First-principles data

We ran harmonic transition-state theory on rev-vdW-DF2 on CH3CCH2(a) → CH2CCH2(a) + H(a) on the Cu(111) facet (remark: this method missed its lab check on barriers) and found that its log10 of the forward rate constant in s⁻¹ at 200 °C is 3.4, its log10 of the forward rate constant in s⁻¹ at 300 °C is 5.0, its log10 of the forward rate constant in s⁻¹ at 400 °C is 6.1 and its log10 of the reverse reaction rate per site in s⁻¹ at unit coverages and 300 °C is 8.6.
We ran LAK on r2SCAN geometries on an O atom (bonded to 1 In and 2 Ga at 1.90 to 2.07 Å) in In-Ga-O in the amorphous phase (In:Ga at. ratio 1:1) (defect-free quenched configuration #1) (remark: such values missed their lab check; a learned potential made the glass) and found that its ¹⁷O quadrupolar coupling constant C_Q is 5.54 MHz.
When the gas-phase reaction SnH3(iPr) → SnH2 + C3H8 is calculated with ωB97M-V//PBE0-D3(BJ) (remark: not checked against measurements), the single-step barrier height in enthalpy at 298 K is 225.5 kJ/mol, the Δ‡G (one step, 298 K, 1 bar) is 225 kJ/mol, the Δ‡G (one step, 500 K, 1 bar) is 224 kJ/mol and the Δ‡G (one step, 700 K, 1 bar) is 223 kJ/mol.
When polar o-ZrO2 with 3.12% of the cations replaced by Mg and 1.56% of the O sites left vacant as compensation ((001) film, -2% biaxial strain, Zr31MgO63 SQS cell, single domain, axis 1 = long axis, axis 3 ∥ P (fluorite reference)) is calculated with PBEsol (remark: not checked against measurements), the stiffness coefficient C11 is 409 GPa, the stiffness coefficient C22 is 371 GPa, the stiffness coefficient C33 is 393 GPa, the stiffness coefficient C23 is 145 GPa, the stiffness coefficient C13 is 134 GPa and the stiffness coefficient C12 is 189 GPa.
When the reaction O-Hf(C5H5)(NMe2)2* → O-Hf(C5H5)(NMeCH2)* + HNMe2 (hydrogen transfer between ligands; following O-H* + HfCp(NMe2)3 → O-Hf(C5H5)(NMe2)2* + HNMe2; the grafted Hf is bonded to one O of the surface) on α-cristobalite SiO2(101) surface with a single-silanol density of 4.9 nm⁻² (1.63 nm² supercell) is calculated with HSE06-D3(BJ)//r2SCAN+rVV10 (remark: not checked against measurements), the activation energy E_a is 1.53 eV and the reverse activation energy from the adsorbed products is 0.84 eV.
We ran HSE06 on r2SCAN geometries on an O atom (bonded to 2 Ga and 1 Zn; 3.46 Å from the defect) at an O vacancy (charge 0; the missing O was bonded to 3 Ga; nearest metals Ga at 1.4 Å, Ga at 1.6 Å, Ga at 2.3 Å, Zn at 3.2 Å and Ga at 3.3 Å) in Ga-Zn-O in the amorphous phase (Ga:Zn at. ratio 2:1) (remark: such values missed their lab check; a learned potential made the glass) and found that its ¹⁷O quadrupolar coupling constant C_Q is 4.25 MHz.
We ran HSE06+D3(BJ)//r2SCAN+rVV10 on a 4-atom Mo cluster on hydroxylated monoclinic HfO2(-111), with 2.3 terminal OH and 2.3 bridging OH per nm² (without surface reaction) (remark: the same calculation in r2SCAN+rVV10 missed its lab check; rests on an intact structure that is metastable against reacting with the surface; the program warned about an electronic state) and found that its energy of the heaped or upright form less the flat-lying form is -0.08 eV.
When CsCl-type RuSi is calculated with PBEsol + Boltzmann transport (remark: the same calculation in r2SCAN missed its lab check), the ρ_ph(295 K) is 4.14 micro-ohm cm, the ρ_ph(373 K) is 5.44 micro-ohm cm and the ρ_ph(673 K) is 10.3 micro-ohm cm.
When the 180° domain wall on (100) in tetragonal BaTiO3 (at -2.5% biaxial strain across the polar axis) is calculated with HSE06 on r2SCAN+rVV10 geometries (remark: not checked against measurements), the calculated energy gap (of a single domain, on the supercell's k-mesh) is 3.4 eV, the calculated energy gap (with the walls, on the supercell's k-mesh) is 3.4 eV, the VBM position relative to the single-domain VBM is 0.00 eV and the conduction band offset relative to a single domain is -0.01 eV.
When an ordered monolayer of the phosphonic acid C11H23O3P (R-PO(OH)2 → RPO3H* + H*, R = undec-10-enyl, H* on a surface anion) on uncoated Cu2O(111) substrate (areal density 4.84 nm⁻², 3-molecule supercell) is calculated with optB88-vdW on rev-vdW-DF2 geometries (remark: this kind of calculation missed its lab check; such changes were mostly too negative; a non-stoichiometric surface may be more stable; not every molecule is bonded to the surface; protons moved, so the layer isn't quite the equation's product; includes a rearrangement of the surface), the work function shift relative to the uncoated surface, from the vacuum potential step in the absence of band bending is -0.80 eV.
When the gas-phase reaction PH2(tBu) + HF → PH2F + isobutane is calculated with ωB97M(2)//PBE0-D3(BJ), the 298 K reaction enthalpy is -23.8 kJ/mol.
When GaN (space group P6_3mc) (wurtzite, uniaxial compression along [0001], all other stress components relaxed) is calculated with r2SCAN, the volumetric strain (expansion positive) under 0.8% compressive strain is -0.5 %, the volumetric strain (expansion positive) under 2% compressive strain is -1.2 %, the volumetric strain (expansion positive) under 4% compressive strain is -2.3 %, the volumetric strain (expansion positive) under 6% compressive strain is -3.4 %, the volumetric strain (expansion positive) under 8% compressive strain is -4.3 % and the volumetric strain (expansion positive) under 10% compressive strain is -5.2 %.
When Si–Br bond rupture by F⁻(aq) in the post-halogen-etch silicon model cluster Si(SiH3)3–Br (3 extra explicit H2O, [etchant] = 1 M, associative pathway) is calculated with PBE0-D3(BJ)/SMD//B3LYP-D4 (remark: this method missed its lab check; the change with temperature is unreliable; rough, as its top isn't a saddle), the log10(k_Eyring/s⁻¹) per bond at 80 °C with 1 mol/L etchant is 3.2.
We ran HSE06 ΔSCF on r2SCAN geometries on an O atom (neighbours In at 2.08 Å (which has 5 O), Zn at 2.12 Å (5 O), Zn at 2.15 Å (4 O), In at 2.21 Å (5 O); 2.87 Å from the defect) at an O vacancy (charge +2; the missing O was bonded to 2 In and 2 Zn; nearest metals In at 1.6 Å, Zn at 2.8 Å, In at 2.8 Å, Zn at 3.2 Å and Zn at 3.2 Å) in In-Zn-O in the amorphous phase (In:Zn at. ratio 1:3) (remark: not checked against measurements; a learned potential made the glass; includes a lasting rearrangement of the glass; without the cell's charged background, about 0.2 eV higher per unit of positive charge) and found that its O 1s chemical shift in binding energy, referenced to the average of all O sites in the defect-free film is 0.30 eV.
We ran rev-vdW-DF2//r2SCAN+rVV10 on RuCp2 adsorbed on Si(111), with one H on each top Si atom (coverage 0.87 per nm², intact) (remark: not checked against measurements) and found that its E_ads (negative for stable adsorption) is -0.39 eV.
We ran r2SCAN+rVV10 on a shorted capacitor of tetragonal (P4mm) PbTiO3 (001) between MoO2-ended SrMoO3(001) electrodes (17 cation planes thick, ending in PbO, cubic perovskite SrMoO3 strained to fit the film, abrupt single-domain model, planes counted from the interface that the polarization points away from) (remark: not checked against measurements) and found that its layer-projected DOS at the Fermi energy, cation layer 13 is 0.0074 per eV per cation, its layer-projected DOS at the Fermi energy, cation layer 14 is 0.77 per eV per cation, its layer-projected DOS at the Fermi energy, cation layer 15 is 0.016 per eV per cation, its layer-projected DOS at the Fermi energy, cation layer 16 is 0.96 per eV per cation and its layer-projected DOS at the Fermi energy, cation layer 17 is 0.038 per eV per cation.
We ran LAK on r2SCAN geometries on an In atom (bonded to 6 O; 3.16 Å from the defect) at interstitial H (charge -1; as H on metal; nearest metals Zn at 1.7 Å, In at 1.8 Å, Zn at 3.0 Å, In at 3.2 Å and In at 3.3 Å) in amorphous In-Zn oxide (In:Zn = 2:1) (remark: such values missed their lab check, which had only other elements; a learned potential made the glass; usually not the lowest form at this charge; the sign means little, as η is near 1) and found that its ¹¹⁵In C_Q is 172 MHz.
We ran LDA on cubic rocksalt (B1) AlN with 33.3% yttrium substitution on the cation sublattice (zero stress, one Al32Y16N48 special quasirandom structure (SQS)) (remark: the same calculation in HSE06 missed its lab check) and found that its calculated energy gap (counting any defect levels) is 1.5 eV.
When the gas-phase reaction SeH(NMe2) → Se + HNMe2 is calculated with ωB97M(2)//PBE0-D3(BJ) (remark: not checked against measurements), the 298 K reaction enthalpy is 131.8 kJ/mol.
When the gas-phase reaction MoOCl4 + NH3 → MoOCl3(NH2) + HCl is calculated with ωB97M-V, the size of the imaginary frequency along the reaction coordinate at the transition state is 276 cm-1, the d(N-H) of the breaking bond in the transition state is 1.180 Å, the d(Mo-Cl) of the breaking bond in the transition state is 3.512 Å, the r‡(Cl···H), forming is 1.659 Å and the r‡(Mo···N), forming is 2.138 Å.
When Be-doped antipolar orthorhombic Pbca Hf0.5Zr0.5O2 with 9.38% Be on the cation sites and 4.69% charge-compensating O vacancies on the O sites (zero stress, one Zr15Hf14Be3O61 special quasirandom structure (SQS)) is calculated with PBEsol (remark: not checked against measurements), the E − E_Pca2_1 is -16.8 meV per formula unit.
We ran rev-vdW-DF2 on Rh(111): cyclo[CCH(O)CH2CH2CCHCH2CH]* → cyclo[CCH(O)CH2CH2CCHCHCH]* + H* (remark: this method missed its lab check) and found that its intrinsic activation energy of the surface step, from the adsorbed reactant is 0.54 eV.
We ran ωB97M-V/C-PCM//B3LYP-D4 on H3O⁺-promoted acid hydrolysis of the Si–N bond at the Si(NH2)2-NH unit of the silicon nitride model ring Si(NH2)2NH(SiH2NH)2 in water (3 extra explicit H2O, [etchant] = 1 M, associative pathway) (remark: this method missed its lab check) and found that its G(INT3, adduct) − G(separated reactants) at 25 °C is -55.4 kJ/mol, its free energy of the adduct INT4 relative to the isolated reactants at 25 °C is 12.4 kJ/mol, its G(fifth intermediate, adduct) − G(separated reactants) at 25 °C is -2.0 kJ/mol, its free energy of the sixth transition state (Si-N bond breaking) relative to the isolated reactants at 25 °C is -1.9 kJ/mol and its relative Gibbs energy of the post-reaction complex (25 °C, separated reactants as zero) is -112.7 kJ/mol.
We ran r2SCAN+rVV10//rev-vdW-DF2 on the reaction Ir(CH2CHCHCH2)Cp(g) + 9 HCOOH(g) → Ir(s) + 18 CO(g) + 29/2 H2(g) (remark: this method missed its lab check, putting depositions too far uphill) and found that its electronic contribution to the reaction energy is 22.34 eV, its free energy change of the reaction at 200 °C, 1 bar of each gas is 3.69 eV, its free energy change of the reaction at 300 °C, 1 bar of each gas is 0.59 eV and its free energy change of the reaction at 400 °C, 1 bar of each gas is -2.54 eV.